Computed values

Within DFT (r2SCAN), AuAg₇Hf₂ [Amm2, orthorhombic] is found to have a heat of formation of 0.0 eV atom⁻¹. Rh₃TiZr₂ [Immm, orthorhombic] was studied in DFT (r2SCAN), where its heat of formation equals -0.9 eV atom⁻¹. FeZr₆As₂ [P-62m, hexagonal] was studied in hybrid DFT (HSE06), where its heat of formation equals -0.6 eV atom⁻¹. Within MS0, Co₂ZrAs₂ [P4/nmm, tetragonal] (remark: doubtful: it includes the strain energy of another functional's geometry) is found to have a heat of formation of -0.7 eV atom⁻¹. Pt₃IrHf₁₂ [Fm-3, cubic] was studied in DFT (PBEsol), where its heat of formation equals -0.5 eV atom⁻¹. Within optB88-vdW, ordered Cs₁.₅Rb₀.₅TlCl₅ [Pmm2, orthorhombic] (remark: doubtful: it includes the strain energy of another functional's geometry) is found to have a heat of formation of -1.7 eV atom⁻¹. Within MS1, TaMo5Ir6 [Pmm2] (remark: doubtful: it includes the strain energy of another functional's geometry) is found to have a heat of formation of -0.4 eV atom⁻¹. Within PET-OMat-S (machine-learned potential), IrTi₃ [Immm, orthorhombic] is found to have a heat of formation of -0.6 eV atom⁻¹. A 2D form of SnVZrSe₆ [Cm, monoclinic] (1-layer-thick film) was studied in rVV10, where its heat of formation equals -0.6 eV atom⁻¹. SnTa₂O₆ [C2/m, monoclinic] was studied in MACE-MPA-0 (machine-learned potential), where its heat of formation equals -2.6 eV atom⁻¹. Ba2N2Cl [C2/c] was studied in PET-MAD-S 1.6 (machine-learned potential), where its heat of formation equals -1.5 eV atom⁻¹. BiTi₂Sb [P2₁, monoclinic] was studied in MS2 (remark: doubtful: it includes the strain energy of another functional's geometry), where its heat of formation equals -0.4 eV atom⁻¹. Rh4PdGa5 [P4/mmm] was studied in DFT (PBEsol), where its heat of formation equals -0.7 eV atom⁻¹. Within SevenNet-l3i5 (machine-learned potential), Y₃PS₂ [P-3m1, trigonal] is found to have a heat of formation of -1.9 eV atom⁻¹. Within DFT (PBEsol), Pb₄AgLi₃Te₄F₄ [I-42m, tetragonal] is found to have a heat of formation of -1.2 eV atom⁻¹. ordered Mg₀.₅Cd₀.₅S₀.₇₅Te₀.₂₅ [P3m1, trigonal] was studied in DFT (PBEsol), where its heat of formation equals -0.9 eV atom⁻¹. GeAs5 [C2/m] was studied in DFT (PBEsol), where its heat of formation equals 0.1 eV atom⁻¹. ScHfPt4Si2 [Amm2] was studied in WC (remark: doubtful: it includes the strain energy of another functional's geometry), where its heat of formation equals -1.1 eV atom⁻¹. Within DFT (PBEsol), AlAu₃Pd₃Ni [C2/c, monoclinic] is found to have a heat of formation of -0.3 eV atom⁻¹. Within r2SCAN+D3(BJ), ordered Zr₀.₅Ti₀.₅B₂ [P6/mmm, hexagonal] is found to have a heat of formation of -1.1 eV atom⁻¹. Within DFT (PBEsol), ordered Cs₀.₅K₀.₅MgSb₀.₂₅As₀.₇₅ [I4mm, tetragonal] is found to have a heat of formation of -0.6 eV atom⁻¹. Within r2SCAN+SOC, Zn₂Ag₃La [P6₃/mmc, hexagonal] (remark: doubtful: it includes the strain energy of another functional's geometry) is found to have a heat of formation of -0.2 eV atom⁻¹. TaTi2Mo5 [P42/mmc] was studied in hybrid DFT (HSE06) (remark: doubtful: it includes the strain energy of another functional's geometry), where its heat of formation equals -0.1 eV atom⁻¹. ordered MoSTe₀.₅Se₀.₅ [Imm2, orthorhombic] was studied in hybrid DFT (HSE06) (remark: doubtful: it includes the strain energy of another functional's geometry), where its heat of formation equals -0.6 eV atom⁻¹.